Formula & Case & Method & Remark & Result \\
\hline
V_O + Cl near the interface of o-HfO$_{2}$(100) on amorphous SiO$_{2}$ & 0.3 Å deep in the o-phase HfO$_{2}$, relative to interface 1 & HSE06 & one site in one model; a metastable level; the passivant doesn't stay bonded at the defect; includes a wider rearrangement of the stack; its depth differs with its charge; this method missed its lab check & transition level above valence band of orthorhombic HfO2 (+3/+2) 2.37 eV \\
an O vacancy near the interface of orthorhombic HfO2(100) on amorphous Al2O3 & 2.8 Å into the orthorhombic HfO2 from interface 2, at a site bonded to 4 Hf & TASK & one site in one model; a nearby site is lower; a lower state of another sort isn't counted; the same calculation in HSE06 missed its lab check & transition level above valence band of orthorhombic HfO2 (+2/0) 3.35 eV \\